CaF2 [Fm-3m], Pb_Ca, 1/16 substitution by GGA-PBEsol -> theoretical largest gap near E_F 5.968 eV, theoretical occupied-unoccupied gap 5.968 eV; vs measured: undoped CaF2 (fluorite, Fm-3m): band gap = 12.2 eV (low temperature)
Pt6MnTa [P4/mmm] by r²SCAN -> length of lattice vector a 3.961 Å, c-axis length 7.838 Å, density 18.99 g/cm3, average nearest-neighbour interatomic distance 2.775 Å, mean nearest-neighbour (NN) distance of manganese for a coordination number of 12 2.804 Å
Al3GaB2P6 [C2], Ge_P (next to 2 Al and 2 B), 1/18 substitution by GGA-PBEsol (remark: doubtful: the moment doesn't fit the electron count, so bands are partly filled on this k-mesh) -> net magnetic moment of the simulation cell (spin only) 0.852 μ_B, max. atomic spin moment m_s 0.107 μ_B
Fe2CoAl [F-43m], (110) surface, 9.9 Å film by HSE -> net spin moment 1.73 μ_B/atom
PbSn3Ir4 [Imm2] by BEEF-vdW -> N(E) within ~0.4 eV of E_F 0.479 states/eV per atom, alloy formation enthalpy from the P63/mmc parent compounds IrSn and IrPb 2.199 meV atom⁻¹
Ni9Nb5Ti [Cm] by HSE12 -> theoretical VBM–CBM gap 0.00 eV
(10-10)-oriented InCsBr3 surface [R-3], t_film = 7.0 Å by r²SCAN -> specific surface energy 0.15 J/m2
CaIrO3-type MgSiO3, As_Si, 1/12 substitution by HSE -> theoretical largest gap near E_F 2.938 eV, theoretical occupied-unoccupied gap 1.304 eV, net magnetic moment of the simulation cell (spin only) 1 μ_B, max. atomic spin moment m_s 0.253 μ_B; vs measured: undoped MgSiO3 (enstatite, Pbca): band gap = 8.8 eV (300 K, normal-incidence specular reflectance)
NiCoTa [I4mm] by PET-OMat-S (machine-learned potential) -> G_Hill 55.37 GPa, Young's modulus E in the Hill approximation 152.1 GPa, elastic modulus C11 243.8 GPa, elastic modulus C12 220.2 GPa, elastic modulus C13 140.8 GPa, elastic modulus C33 309.6 GPa
(11-20)-oriented BiCuSr surface [R3m], t_film = 6.9 Å by r²SCAN -> average nearest-neighbour interatomic distance 2.763 Å, film thickness (nucleus to nucleus) 4.996 Å, minimum atomic pair distance r_min 2.576 Å
AgIn5, (110) film, about 9 Å thick by GGA-PBEsol -> length of lattice vector a 4.549 Å, unit-cell edge length b 13.73 Å, average nearest-neighbour interatomic distance 3.065 Å, height difference Δz between the highest and lowest atoms 7.173 Å
Ta4V2C3 [P3m1], Hf substituting for Ta (site 3 of 4), 1 in 16 by r2SCAN+rVV10 -> N(E) within ~0.4 eV of E_F 0.385 states/eV per atom
Sr2Cu3Al6 [P-62m], (10-10) surface, 20.1 Å film by GGA-PBEsol (remark: doubtful) -> N(E) within ~0.2 eV of E_F 0.362 states/eV per atom
anti-CdI2-type Ti2O [P-3m1], F_O, 1/9 substitution by r²SCAN -> substitutional energy 2.09 eV
Ga4SnS7 [Pc], Cl_S (site 4 of 7), 1/14 substitution by LDA (remark: doubtful: it includes the strain energy of another functional's geometry) -> substitutional energy 1.15 eV
SrBiF5 [C2/c] by vdW-DF3-opt2 (remark: doubtful: it includes the strain energy of another functional's geometry) -> formation energy per atom -3.20 eV/atom
Y2N [R-3m], (11-20) surface, 8.7 Å film by GGA-PBEsol -> N(E) within ~0.2 eV of E_F 1.015 states/eV per atom
A15 RhNb3, Cd_Rh, 25% Cd doping by optB88-vdW -> N(E) within ~0.4 eV of E_F 1.031 states/eV per atom
Pt2NiIrSc2 [C2/m] by r²SCAN -> density 12.58 g/cm3, average nearest-neighbour interatomic distance 2.625 Å, length of lattice vector a 8.471 Å, unit-cell edge length b 5.287 Å, c-axis length 5.033 Å, conventional unit-cell parameter β 121.1 degrees
In10N2As3PSb4 [Pm] by GGA-PBEsol -> formation energy per atom 0.08 eV/atom
Al2CuPt2Ti [P2/m] by PET-OMat-S (machine-learned potential) (remark: without LO-TO splitting) -> top zone-centre optical mode 414 cm⁻¹
Ca2AuNi3Ge4 [P-4m2], neutral Au-on-Ni antisite (5-fold site), 30-atom cell, from the pure elements by PET-OMat-S (machine-learned potential) -> E_f 0.38 eV
Al2Ga3In2Sb7 [Imm2], neutral V_Sb (site 3 of 7), periodic cell with 28 atoms by HSE -> theoretical occupied-unoccupied gap 0.000 eV
(10-11)-oriented AlGa8Pd6 surface [R-3], t_film = 11.7 Å by r²SCAN -> N(E) within ~0.2 eV of E_F 0.315 states/eV per atom
Hf2CSn [R-3m], Hf-site vanadium, 1/14 substitution by GGA-PBEsol -> substitutional energy 1.18 eV
Pt3Co, (111)-oriented slab, about 11 Å thick, with zinc in place of the outermost cobalt by HSE03 (remark: doubtful) -> E_vac − E_F 5.14 eV
AlGa3O4 [C2] by AK13 -> average electron effective mass 0.39 m_0
(001)-oriented ordered Cs0.5Li0.5I surface [P4/nmm], t_film = 10.5 Å by HSE -> theoretical E_g^dir 4.890 eV
(11-20)-oriented Ga3In2PSb4 surface [R3m], t_film = 8.7 Å by rev-vdW-DF2 (remark: doubtful: it includes the strain energy of another functional's geometry) -> specific surface energy 0.40 J/m2
Ag3Au [I4/mmm], neutral V_Ag (site 1 of 2), periodic cell with 32 atoms by GGA-PBEsol -> N(E) within ~0.4 eV of E_F 0.270 states/eV per atom
SrPdP [P-6m2], neutral H interstitial, 24-atom cell, from the pure elements by rSCAN (remark: doubtful: it includes the strain energy of another functional's geometry) -> E_f 0.16 eV
AuAl8 [I4/mmm], (001) surface, 4.0 Å film by HSE03 (remark: doubtful: it includes the strain energy of another functional's geometry) -> specific surface energy 0.95 J/m2